Simulation summary

When F interstitial in amorphous In-Ga-O (In:Ga = 1:5) (fluoride site at q = -1, F–In bond lengths 2.15 and 2.30 Å, Fermi level at the CBM, referenced to ½F₂) is calculated with HSE06 (relaxed in HSE06) (remark: a learned potential made the glass; not checked against measurements; one site in one model), the formation energy of the defect in the -1 charge state is -2.95 eV.
We ran r2SCAN+rVV10//rev-vdW-DF2 on the surface reaction CHC* + O* ⟶ C2* + OH* on the W(110) slab (remark: not checked against measurements) and found that its reaction energy at infinite separation of the adsorbed species is 1.13 eV.
When Mg/Ta co-doped rocksalt AlN with 25% Mg and 12.5% Ta on the cation sites (0 GPa, Al₃₀Mg₁₂Ta₆N₄₈ quasirandom supercell, single configuration) is calculated with DFT-r2SCAN (remark: not checked against measurements), the a-axis length is 4.175 Å.
We ran ωB97M-V//ωB97X-D3(BJ) on gaseous NiCl2(cod) (name: dichloro(1,5-cyclooctadiene)nickel) and found that its lowest-energy spin multiplicity is 3.
We ran DFT-r2SCAN on a Ga atom (bonded to 5 O; 3.24 Å from the defect) at an O vacancy holding one H (charge +1; as H on metal; the missing O was bonded to 3 In and 1 Ga; nearest metals Ga at 1.8 Å, In at 2.3 Å, In at 2.4 Å, Ga at 3.2 Å and In at 3.3 Å) in amorphous In-Ga oxide (In:Ga = 1:1) (remark: not checked against measurements; a learned potential made the glass; without the cell's charged background, about 0.2 eV higher per unit of positive charge; with the core hole its sign may differ) and found that its Ga 1s BE shift (initial state only) vs. mean Ga BE of the defect-free film is 0.32 eV and its Ga 1s binding energy shift without final-state effects, relative to the same atom in the absence of the defect is 0.10 eV.
We ran B2GP-PLYP-D3(BJ)//ωB97X-D3(BJ) on the gas-phase dissociative ionization e⁻ + GeCl(NH2) → GeCl⁺ + NH2 + 2 e⁻ (remark: not checked against measurements) and found that its thermochemical threshold E_th(0 K) is 11.10 eV.
We ran r2SCAN+rVV10 on a freestanding anatase (I41/amd) TiO₂ (100) slab with 9 cation layers (zero adsorbate coverage) (remark: this method missed its lab check) and found that its interlayer relaxation between cation layers 1 and 2 relative to the bulk (numbered from the surface, averaged over both faces) is -13.2 %, its interlayer relaxation between cation layers 2 and 3 relative to the bulk (numbered from the surface, averaged over both faces) is 9.8 %, its interlayer relaxation between cation layers 3 and 4 relative to the bulk (numbered from the surface, averaged over both faces) is -4.8 % and its interlayer relaxation between cation layers 4 and 5 relative to the bulk (numbered from the surface, averaged over both faces) is 1.6 %.
When a surface Mo atom (bonded to 10 Mo, and to 2 Si of the adsorbate; level with the adsorbate-free surface's top heavy atom) beside reacted Si2Cl6 (split into 2 × ClSi (on Mo) and 4 × Cl (on Mo)) on pristine molybdenum (110) substrate (adsorbed at a surface density of 0.89 × 10¹⁴ per cm²) is calculated with RPBE ΔSCF on r2SCAN+rVV10 geometries (remark: its lab check passed, but had no case like this; other products may be lower), the Mo 3d5/2 core-level binding energy (CLBE, Fermi-level reference, aligned to one measured peak) is 227.61 eV and the Mo 3d5/2 BE shift from the substrate signal is -0.29 eV.
When the reaction SiH2F2* → SiH2F* + F* on Ir(211) is calculated with harmonic transition-state theory on RPBE//rev-vdW-DF2 (remark: it probably has a faster way to split; the reactant is unbound in this method, so this means little), the log10 of the rate constant of the forward reaction in s⁻¹ at 200 °C is 3.6, the log10 of the rate constant of the forward reaction in s⁻¹ at 300 °C is 5.0 and the log10 of the rate constant of the forward reaction in s⁻¹ at 400 °C is 6.0.
We ran RPBE//rev-vdW-DF2 on CH3C adsorbed on Si-terminated TaSi2(10-12) (remark: the same calculation in rev-vdW-DF2 missed its lab check) and found that its formation energy ΔE_f with respect to gaseous CH₄ and H₂ is 2.03 eV.
When a N antisite on the Si site (N_Si) in beta-silicon nitride (net magnetization 0 μB (q = -1), 1 μB (q = -2)) is calculated with DD-r2SCAN + one-dimensional multiphonon theory with HSE06 coupling (remark: other routes probably dominate; such values missed their lab check badly, and real capture can be far faster), the hole capture cross section by direct multiphonon emission at 300 K for the defect in charge state -2 is 5.1e-20 cm².
When H2O adsorbed on a full inhibitor layer of trimethoxy(propyl)silane (bound by Si(nPr)(OMe)3 + H* → SiC5H13O2* + CH4O; 1.6 per nm²) on a-Ta₂O₅ with an OH site density of 4.7 sites/nm² (cell footprint 1.27 nm²) is calculated with transition-state theory on r2SCAN+rVV10 (remark: this method missed its lab check on layers' densities and losses; one patch of a glass that a learned potential made; the slab has a lower form), the Arrhenius activation energy of molecular desorption at 250 °C is 0.45 eV, the log10 of the pre-exponential factor for molecular desorption in s⁻¹ at 250 °C is 15.5, the log10[k_des,mol (s⁻¹)] at 150 °C is 10.1, the log10[k_des,mol (s⁻¹)] at 250 °C is 11.2, the log10[k_des,mol (s⁻¹)] at 350 °C is 11.9 and the log10[k_des,mol (s⁻¹)] at 450 °C is 12.3.
We ran PBE0-D3(BJ)/SMD//B3LYP-D4 with no outer waters on the aqueous conversion of [Sc(OH)2(H2O)4]⁺ (octahedral, singlet) to [Sc(OH)2(H2O)5]⁺ (pentagonal bipyramidal, singlet) (any H2O consumed or released counted as liquid water) (remark: not checked against measurements; a structure keeps a stray imaginary mode) and found that its ΔG° at 25 °C is 27.3 kJ mol⁻¹.
When wurtzite Al₀.₇₅Sc₀.₂₅N with hafnium substituted on 12.5% of cation sites and a compensating cation-vacancy concentration of 4.17% of cation sites (0 GPa, Al₂₈Sc₁₂Hf₆N₄₈ quasirandom supercell, single configuration) is calculated with r2SCAN+rVV10, the stiffened longitudinal acoustic velocity along c is 7.53 km s⁻¹.
We ran rev-vdW-DF2 on HN(CH₃)₂/C54-TiSi₂(131) (Si/Ti-terminated, axis convention a < b < c) (remark: this method missed its lab check on binding energies) and found that its ΔG_ads (harmonic approximation, 200 °C, 10 Pa) is -0.42 eV, its ΔG_ads (harmonic approximation, 300 °C, 10 Pa) is -0.18 eV and its ΔG_ads (harmonic approximation, 400 °C, 10 Pa) is 0.07 eV.
When the surface reaction HCOOH* + F* ⟶ HCOO* + HF* on the Ru(0001) slab is calculated with harmonic transition-state theory on RPBE//rev-vdW-DF2 (remark: a lower minimum lies just before the saddle), the log10 of the forward reaction rate per site in s⁻¹ at unit coverages and 200 °C is 13.0, the log10 of the forward reaction rate per site in s⁻¹ at unit coverages and 300 °C is 13.0 and the log10 of the forward reaction rate per site in s⁻¹ at unit coverages and 400 °C is 12.9.